DFT results

formula  case  functional  remark  result
substitutional Sn at the Ni site 5.0 Å below the Ni/Si-terminated NiSi(010) surface  axes b < a < c  rev-vdW-DF2  -  height of the tin atom over the uppermost atoms of the pristine surface -4.85 Å; distance of Sn from the ideal lattice position 0.14 Å; Sn–Si nearest-neighbour distance 2.55 Å; Sn–Ni nearest-neighbour distance 2.62 Å; AIM atomic charge q_Sn 0.30 e; greatest distance moved by a host atom 0.43 Å
Sn in place of one Si atom in the top plane of the Si-terminated Mo3Si(110) surface  -  rev-vdW-DF2  -  height of the tin atom over the uppermost atoms of the pristine surface 0.45 Å; distance of Sn from the ideal lattice position 0.46 Å; Sn–Mo nearest-neighbour distance 2.83 Å; AIM atomic charge q_Sn -0.17 e; greatest distance moved by a host atom 0.08 Å
Sn substituting for one Ni atom at a depth of 2.1 Å in Al/Ni-terminated NiAl(110)  -  rev-vdW-DF2  metastable, as a structure with a displaced host atom lies over 1 eV lower  height of the tin atom over the uppermost atoms of the pristine surface -1.83 Å; distance of Sn from the ideal lattice position 0.31 Å; Sn–Ni nearest-neighbour distance 2.63 Å; Sn–Al nearest-neighbour distance 2.66 Å; AIM atomic charge q_Sn -0.81 e; greatest distance moved by a host atom 0.53 Å
substitutional Sn atom in the top layer of Nb(110)  -  rev-vdW-DF2  -  height of the tin atom over the uppermost atoms of the pristine surface 0.36 Å; distance of Sn from the ideal lattice position 0.36 Å; Sn–Nb nearest-neighbour distance 3.00 Å; AIM atomic charge q_Sn -0.66 e; greatest distance moved by a host atom 0.14 Å
substitutional Sn at a site 2.3 Å below the Pt(111) surface  -  rev-vdW-DF2  -  height of the tin atom over the uppermost atoms of the pristine surface -2.15 Å; distance of Sn from the ideal lattice position 0.16 Å; Sn–Pt nearest-neighbour distance 2.77 Å; AIM atomic charge q_Sn 1.23 e; greatest distance moved by a host atom 0.10 Å
substitutional Sn at a lattice site 0.7 Å below the stepped Mo(321) surface  -  rev-vdW-DF2  run without spin, though it may be magnetic  height of the tin atom over the uppermost atoms of the pristine surface -0.12 Å; distance of Sn from the ideal lattice position 0.65 Å; Sn–Mo nearest-neighbour distance 2.80 Å; AIM atomic charge q_Sn -0.14 e; greatest distance moved by a host atom 0.10 Å
Sn substituting for one Pt atom at a depth of 1.0 Å in Si-terminated PtSi(011)  axes b < a < c, Sn relaxes off the site  rev-vdW-DF2  -  height of the tin atom over the uppermost atoms of the pristine surface 0.69 Å; distance of Sn from the ideal lattice position 1.92 Å; Sn–Pt nearest-neighbour distance 2.85 Å; Sn–Si nearest-neighbour distance 2.98 Å; AIM atomic charge q_Sn 0.54 e; greatest distance moved by a host atom 0.47 Å
Sn in place of one Ir atom 0.7 Å below the stepped Ir(211) surface  -  rev-vdW-DF2  -  height of the tin atom over the uppermost atoms of the pristine surface -0.04 Å; distance of Sn from the ideal lattice position 0.72 Å; Sn–Ir nearest-neighbour distance 2.76 Å; AIM atomic charge q_Sn 0.79 e; greatest distance moved by a host atom 0.06 Å
Sn in place of one Rh atom in the top plane of the Rh(100) surface  -  rev-vdW-DF2  -  height of the tin atom over the uppermost atoms of the pristine surface 0.41 Å; distance of Sn from the ideal lattice position 0.41 Å; Sn–Rh nearest-neighbour distance 2.77 Å; AIM atomic charge q_Sn 0.58 e; greatest distance moved by a host atom 0.05 Å
Sn substituting for one Al atom at a depth of 4.7 Å in Al-terminated θ-CuAl2(001)  -  rev-vdW-DF2  -  height of the tin atom over the uppermost atoms of the pristine surface -4.66 Å; distance of Sn from the ideal lattice position 0.13 Å; Sn–Cu nearest-neighbour distance 2.67 Å; Sn–Al nearest-neighbour distance 2.76 Å; AIM atomic charge q_Sn -0.32 e; greatest distance moved by a host atom 0.17 Å